DFT results

## Ag2TeI4 (I4/m)
DFT-PBEsol results
E_f: -0.3 eV per atom

## Na2CdGeS4 (I-42m)
vdW-DF3-opt1 results
E_f: -0.9 eV per atom

## Ca2WSe5 (C2)
DFT-r2SCAN results
E_f: -1.1 eV per atom

## Sr3Al2O6 (I4/mmm)
DFT-r2SCAN results
E_f: -3.2 eV per atom
experiment: Sr3Al2O6 (Pa-3): formation enthalpy -3544.7 kJ/mol (298 K)